Computed values

Zr4Zn3Al (space group P4/mmm), (110) surface, 4.3 Å film by HSE -> theoretical band gap 0.0 eV
TiV$_{2}$ (space group No. 194), (10-10) face, 4.3 Å thin film by LDA -> work function 4.1 eV
RbUCuS$_{3}$ (space group No. 63), Pb$_{\mathrm{Cu}}$, 1/6 substitution by GGA-PBEsol -> density of states within about 0.4 eV of the Fermi level 1.002 states/eV per atom, spin polarisation near the Fermi level 88.71 %, net spin moment of the cell 13 μB, largest spin moment on one atom 1.863 μB
TiWP$_{2}$ (space group No. 164) by GGA-PBEsol -> volume 14 Å³ per atom
Cs$_{2}$InCrI$_{5}$Cl (space group No. 107) by HSE (remark: not the ground state) -> net magnetic moment 0.3 μB per atom
Hf$_{2}$TiGeO$_{8}$ (space group No. 10), neutral V$_{\mathrm{O}}$ (next to 2 Hf and 1 Ti), calculated in a cell of 24 atoms by HSE -> mean outward shift of the defect site's first shell of neighbours -0.032 Å, largest shift of a host atom 0.153 Å
LiAg3Hg2Si2Se8 (space group P1) by PET-MAD-S 1.6 (machine-learned potential) -> transverse speed of sound in a polycrystal 1.466 km/s, elastic Debye temperature 167.3 K
UV$_{2}$O$_{6}$ (space group No. 162), Fe$_{\mathrm{V}}$, 1/6 substitution by GGA-PBEsol -> net spin moment of the cell 13.51 μB, largest spin moment on one atom 3.328 μB